At the r2SCAN+rVV10 level, Fm-3m KBr(100) on P42/mnm MnF2(110) shows a work of interfacial separation of 0.437 J m-2, a shortest nearest-neighbor distance across the interface of 2.77 Å and a dipole potential step across the interface of -0.967 eV.

According to r2SCAN, In2 O1 Sc6 (Fm-3m, #225) has an atomic volume of 20.1 Å^3/atom.

At the r2SCAN+rVV10 level, X1-La2SiO5 (010) grown on rhombohedral RbYS2 (10-14) shows a work of interfacial separation of 0.776 J m-2, a shortest nearest-neighbor distance across the interface of 2.17 Å and a dipole potential step across the interface of 0.132 eV.

According to r2SCAN+rVV10, orthorhombic MoO3 (100) grown on hexagonal WS2 (0001) has a work of interfacial separation of 0.261 J m-2, a shortest nearest-neighbor distance across the interface of 3.04 Å and a dipole potential step across the interface of 1.66 eV.

At the r2SCAN+rVV10 level, fcc Cu (110) grown on antifluorite K2Te (110), lattice match 3 shows a shortest nearest-neighbor distance across the interface of 2.69 Å and a dipole potential step across the interface of 2.23 eV.

According to r2SCAN, palmierite-type Ba3Nb2O8 (01-15) (R-3m, #166) has a surface formation energy of 0.63 J m-2.

According to r2SCAN, Al5 Ga1 O9 (P-3, #147) has an atomic volume of 8.7 Å^3/atom.

At the r2SCAN level, Ir1 O7 Ta1 Y2 (Imma, #74) shows a compression modulus of 200 GPa.